Simulation summary

Formula	Symmetry	System	Theory	Remark	Result
Si3GeO8	P3	-	PBEsol	-	frequency of the highest optical mode at Γ in the computed cell 1203 1/cm
Si<sub>2</sub>Ge<sub>3</sub>C<sub>3</sub>	R3m, rhombohedral	-	PBE	-	frequency of the highest optical mode at Γ in the computed cell 643.9 1/cm; alloy formation enthalpy from the P-43m parent compounds Si<sub>5</sub>C<sub>3</sub> and Ge<sub>5</sub>C<sub>3</sub> 36.78 meV per atom
ZnCdSeTe	P3m1, trigonal	-	r²SCAN	-	frequency of the highest optical mode at Γ in the computed cell 190.8 1/cm
Pb<sub>2</sub>Si<sub>4</sub>C<sub>3</sub>Ge<sub>3</sub>	Cm, monoclinic	-	PET-OMat-S (machine-learned potential)	-	frequency of the highest optical mode at Γ in the computed cell 776.6 1/cm
BST50	Fm-3m, cubic	-	PBE	-	frequency of the highest optical mode at Γ in the computed cell 756.5 1/cm
Mo<sub>2</sub>WReO<sub>12</sub>	I4mm, tetragonal	-	SevenNet-l3i5 (machine-learned potential)	-	frequency of the highest optical mode at Γ in the computed cell 928.0 1/cm; alloy formation enthalpy from the P4mm parent compounds WMoO<sub>6</sub> and ReMoO<sub>6</sub> -2.340 meV per atom
ordered Mg<sub>0.25</sub>Zn<sub>0.75</sub>S	P-43m, cubic	-	PBE	-	frequency of the highest optical mode at Γ in the computed cell 349.2 1/cm; alloy formation enthalpy from the F-43m parent compounds ZnS and MgS 8.348 meV per atom
Si	Cmcm	-	r²SCAN	-	frequency of the highest optical mode at Γ in the computed cell 513.9 1/cm
Bi<sub>2</sub>InAg<sub>3</sub>O<sub>6</sub>	C2/m, monoclinic	-	MACE-MPA-0 (machine-learned potential)	-	frequency of the highest optical mode at Γ in the computed cell 498.8 1/cm
ordered MgSe<sub>0.75</sub>S<sub>0.25</sub>	Pm-3m, cubic	-	LDA	doubtful	frequency of the highest optical mode at Γ in the computed cell 267.8 1/cm
SrCa2PbO	P4/mmm	-	PBE+D3(BJ)	-	frequency of the highest optical mode at Γ in the computed cell 312.4 1/cm
Hf₂MoO₁₀W	#8	-	LDA	-	frequency of the highest optical mode at Γ in the computed cell 1006 1/cm; alloy formation enthalpy from the Pm parent compounds HfWO<sub>5</sub> and HfMoO<sub>5</sub> 0.806 meV per atom
CuAu-ordered In<sub>0.5</sub>Ga<sub>0.5</sub>P	P-4m2, tetragonal	-	GFN1-xTB (tight binding)	-	frequency of the highest optical mode at Γ in the computed cell 361.9 1/cm
Ga<sub>2</sub>LiNaCs<sub>4</sub>Cl<sub>12</sub>	R3m, rhombohedral	-	MACE-MPA-0 (machine-learned potential)	-	frequency of the highest optical mode at Γ in the computed cell 286.7 1/cm; alloy formation enthalpy from the R-3m parent compounds Cs<sub>2</sub>LiGaCl<sub>6</sub> and Cs<sub>2</sub>NaGaCl<sub>6</sub> 0.085 meV per atom
Al3GaAs4	P-43m	-	PBE	-	frequency of the highest optical mode at Γ in the computed cell 363.7 1/cm; alloy formation enthalpy from the F-43m parent compounds GaAs and AlAs 2.131 meV per atom
rhombohedral scandium fluoride	R-3c, rhombohedral	-	PET-MAD-S 1.6 (machine-learned potential)	-	frequency of the highest optical mode at Γ in the computed cell 631.4 1/cm
ordered Si<sub>0.25</sub>Ge<sub>0.75</sub>	P-4m2, tetragonal	-	MACE-MPA-0 (machine-learned potential)	-	frequency of the highest optical mode at Γ in the computed cell 343.0 1/cm; ΔH<sub>mix</sub> from the Fd-3m end members Ge and Si 9.275 meV per atom
ordered Ta<sub>0.6</sub>Nb<sub>0.4</sub>Si	Immm, orthorhombic	-	PET-MAD-S 1.6 (machine-learned potential)	-	frequency of the highest optical mode at Γ in the computed cell 391.4 1/cm
ordered Al<sub>0.75</sub>Ga<sub>0.25</sub>P	P-43m, cubic	-	CHGNet 0.3.0 (machine-learned potential)	-	frequency of the highest optical mode at Γ in the computed cell 264.0 1/cm; alloy formation enthalpy from the F-43m parent compounds GaP and AlP -4.096 meV per atom
GaAlPSb	P3m1	-	PBE	-	frequency of the highest optical mode at Γ in the computed cell 363.5 1/cm
K2La2Zr3SnO12	I4mm	-	SevenNet-0 (machine-learned potential)	-	frequency of the highest optical mode at Γ in the computed cell 789.3 1/cm
lead(II) bromide	-	2D sheet	PBE	-	frequency of the highest optical mode at Γ in the computed cell 133.5 1/cm
AuAg<sub>3</sub>Na<sub>4</sub>Te<sub>2</sub>Se<sub>2</sub>	Fmm2, orthorhombic	-	PBEsol	-	frequency of the highest optical mode at Γ in the computed cell 171.4 1/cm
rock-salt tin monosulfide	-	-	SevenNet-l3i5 (machine-learned potential)	-	frequency of the highest optical mode at Γ in the computed cell 84.76 1/cm
WTeMoO9	P3m1	-	PET-OMAD-S (machine-learned potential)	-	frequency of the highest optical mode at Γ in the computed cell 1004 1/cm
ordered AgBr<sub>0.5</sub>Cl<sub>0.5</sub>	P4/mmm, tetragonal	-	PBEsol	-	frequency of the highest optical mode at Γ in the computed cell 161.7 1/cm; alloy formation enthalpy from the Fm-3m parent compounds AgCl and AgBr 5.818 meV per atom
Ga<sub>2</sub>AlInAs<sub>2</sub>BiSb	Pm, monoclinic	-	PBEsol	-	frequency of the highest optical mode at Γ in the computed cell 313.3 1/cm; alloy formation enthalpy from the Pm parent compounds Ga<sub>2</sub>AlInAs<sub>2</sub>Sb<sub>2</sub> and Ga<sub>2</sub>AlInAs<sub>2</sub>Bi<sub>2</sub> 4.490 meV per atom
Ag<sub>2</sub>Cu<sub>3</sub>Mg<sub>3</sub>	C222, orthorhombic	-	EAM (force field)	-	frequency of the highest optical mode at Γ in the computed cell 363.1 1/cm; alloy formation enthalpy from the C222 parent compounds Mg<sub>3</sub>Cu<sub>5</sub> and Mg<sub>3</sub>Ag<sub>5</sub> -3.290 meV per atom
HgPdRb<sub>2</sub>I<sub>6</sub>	I4/mmm, tetragonal	-	PBE	-	frequency of the highest optical mode at Γ in the computed cell 191.3 1/cm
Zn4SeS3	P-43m	-	PBEsol	-	frequency of the highest optical mode at Γ in the computed cell 310.1 1/cm; alloy formation enthalpy from the F-43m parent compounds ZnS and ZnSe 7.680 meV per atom
Hg<sub>3</sub>Cd<sub>2</sub>ZnS<sub>3</sub>Te<sub>3</sub>	Cm, monoclinic	-	LDA	-	frequency of the highest optical mode at Γ in the computed cell 302.4 1/cm
Ge<sub>2</sub>Sb<sub>2</sub>Se<sub>2</sub>S<sub>3</sub>	Cm, monoclinic	-	MACE-MPA-0 (machine-learned potential)	-	frequency of the highest optical mode at Γ in the computed cell 255.2 1/cm